Simulation summary

crystal, space group, system, functional, remark, result
Sn2SiGeSe6, R3, -, DFT-PBEsol, -, density of states within about 0.4 eV of the Fermi level 0.397 states/eV per atom; shear modulus (Hill average) 16.17 GPa; Young's modulus (Hill average) 43.81 GPa; highest zone-centre vibration of the computed cell 291.5 cm⁻¹; energy of mixing from SnGeSe3 and SnSiSe3 in the R-3 structure 7.393 meV/atom; Poisson's ratio (Hill average) 0.354
T′-La438, -, -, DFT-PBEsol, -, density of states within about 0.4 eV of the Fermi level 0.301 states/eV per atom; largest spin moment on one atom 0.438 μB
Y4Cu3AgSn2, Cm, -, DFT (LDA), -, density of states within about 0.4 eV of the Fermi level 0.670 states/eV per atom
HfZrTaCu, I4/mmm, -, BEEF-vdW, -, density of states within about 0.4 eV of the Fermi level 0.940 states/eV per atom
Co10TiAl, Imm2, -, DFT-r2SCAN, doubtful, density of states within about 0.4 eV of the Fermi level 0.939 states/eV per atom; spin polarisation near the Fermi level -63.52 %; highest zone-centre vibration of the computed cell 361.8 cm⁻¹; largest spin moment on one atom 1.793 μB; energy of mixing from Co5Al and Co5Ti in the P-62m structure 13.01 meV/atom
La2PdZn2, C2/m, -, SG4, -, density of states within about 0.4 eV of the Fermi level 0.686 states/eV per atom
CGe8Si3, P3m1, -, DFT (LDA), -, density of states within about 0.4 eV of the Fermi level 0.119 states/eV per atom
Ti4AlSb, P-1, -, revTPSS, -, density of states within about 0.4 eV of the Fermi level 0.886 states/eV per atom
SrCaMnSeO6, I-4, -, optB88-vdW+U, not the ground state, density of states within about 0.4 eV of the Fermi level 0.100 states/eV per atom; spin polarisation near the Fermi level 17.74 %; largest spin moment on one atom 3.236 μB
Hf10ZnCd, I4/mmm, -, DFT-HSE06, -, density of states within about 0.4 eV of the Fermi level 0.801 states/eV per atom
TiNb3Al4, Pm, -, DFT-PBEsol, -, density of states within about 0.4 eV of the Fermi level 0.641 states/eV per atom; shear modulus (Hill average) 67.55 GPa; Young's modulus (Hill average) 175.3 GPa; highest zone-centre vibration of the computed cell 354.6 cm⁻¹; energy of mixing from TiAl and NbAl in the Pnma structure -1.720 meV/atom; Poisson's ratio (Hill average) 0.297
Sn3TiS7Te, P3m1, -, rVV10, -, density of states within about 0.4 eV of the Fermi level 0.220 states/eV per atom; shear modulus (Hill average) 19.71 GPa; Young's modulus (Hill average) 50.04 GPa; elastic constant C11 109.8 GPa; elastic constant C12 33.75 GPa; elastic constant C13 15.60 GPa
MgScCu4, F-43m, -, WC, -, density of states within about 0.4 eV of the Fermi level 0.513 states/eV per atom
Zr5TiZn2In4, I4/mmm, -, DFT (LDA), -, density of states within about 0.4 eV of the Fermi level 0.801 states/eV per atom
In4Co4BiSb3, P-43m, "+2% uniaxial strain along [110], other dimensions held", DFT-PBEsol, -, "density of states within about 0.4 eV of the Fermi level 0.772 states/eV per atom; energy relative to the unstrained cell 3.600 meV/atom; uniaxial stress, positive in tension 2.936 GPa"
SbAs5P6, P31m, -, r2SCAN+D3(BJ), -, density of states within about 0.4 eV of the Fermi level 0.123 states/eV per atom; highest zone-centre vibration of the computed cell 416.5 cm⁻¹; energy of mixing from AsP and SbP in the P-3m1 structure 6.849 meV/atom
NbTaC2, P4mm, -, DFT (LDA), -, density of states within about 0.4 eV of the Fermi level 0.325 states/eV per atom
N2Te3O2, C2/c, -, DFT-PBEsol, doubtful, density of states within about 0.4 eV of the Fermi level 0.206 states/eV per atom
Ta4Pd5Pt, Cmmm, -, DFT-PBEsol, -, density of states within about 0.4 eV of the Fermi level 0.655 states/eV per atom; shear modulus (Hill average) 88.00 GPa; Young's modulus (Hill average) 233.4 GPa; highest zone-centre vibration of the computed cell 208.0 cm⁻¹; energy of mixing from Ta2Pd3 and Ta2Pt3 in the I4/mmm structure -24.54 meV/atom; Poisson's ratio (Hill average) 0.326
Co6Zn3SnPb2, Immm, -, DFT-PBEsol, -, density of states within about 0.4 eV of the Fermi level 0.736 states/eV per atom; spin polarisation near the Fermi level 3.06 %; shear modulus (Hill average) 33.56 GPa; Young's modulus (Hill average) 94.11 GPa; highest zone-centre vibration of the computed cell 234.7 cm⁻¹; largest spin moment on one atom 0.323 μB
Au3Sn6BiSb2, C2/m, +0.75% uniaxial strain along [001], r2SCAN+SOC, -, density of states within about 0.4 eV of the Fermi level 0.436 states/eV per atom
Ti3W2Si2C7, R3m, -, mTASK, -, density of states within about 0.4 eV of the Fermi level 0.224 states/eV per atom
Pb5Se7, C2/m, on the lattice of Sn5Se7, DFT-PBEsol, -, density of states within about 0.4 eV of the Fermi level 0.473 states/eV per atom
CuGeSb, P2_13, -, DFT-PBEsol, doubtful, density of states within about 0.4 eV of the Fermi level 0.429 states/eV per atom
Sc4Mn5RuSn2, C2/m, -, DFT-PBEsol, -, density of states within about 0.4 eV of the Fermi level 1.165 states/eV per atom; spin polarisation near the Fermi level -64.54 %; shear modulus (Hill average) 47.88 GPa; Young's modulus (Hill average) 127.4 GPa; highest zone-centre vibration of the computed cell 269.3 cm⁻¹; largest spin moment on one atom 2.175 μB
NbCuNi6, Cmmm, -, vdW-DF-cx, -, density of states within about 0.4 eV of the Fermi level 1.232 states/eV per atom
Nb2AgCl12, P-1, -, HSE06+D3(BJ), "doubtful: the average over energy may be far from the value at the Fermi level itself, and can even change the other way", density of states within about 0.4 eV of the Fermi level 0.184 states/eV per atom
Mg3PtPd2, P4/mmm, -, DFT-r2SCAN, -, density of states within about 0.4 eV of the Fermi level 0.254 states/eV per atom
Mg2RhAl3, P63/mmc, -, optB86b-vdW, -, density of states within about 0.4 eV of the Fermi level 0.386 states/eV per atom
Cu2HgSnS3Te, Cm, -, DFT-PBEsol, -, density of states within about 0.4 eV of the Fermi level 0.145 states/eV per atom; shear modulus (Hill average) 22.48 GPa; Young's modulus (Hill average) 60.65 GPa; highest zone-centre vibration of the computed cell 318.2 cm⁻¹; Poisson's ratio (Hill average) 0.349; longitudinal speed of sound in a polycrystal 3.983 km/s
Nb4S3Se5, P3m1, -1.2% uniaxial strain along [1-100], v2-sregTM, -, density of states within about 0.4 eV of the Fermi level 0.718 states/eV per atom
SnSTe, F-43m, -, SCAN, -, density of states within about 0.4 eV of the Fermi level 0.287 states/eV per atom